Computed values

| compound | symmetry | case | theory | ρ [g/cm^3] | relative volume difference from the pristine crystal with the same number of sites (uncertain by 0.5 percentage points or more) [%] |
|---|---|---|---|---|---|
| ruthenium aluminide | No. 221 | randomly distributed substitutional Rh on Ru sites, 25.0 defects per 100 lattice sites, i.e. 50% of the Ru sublattice | DFT-PBEsol | 8.15 | -0.4 |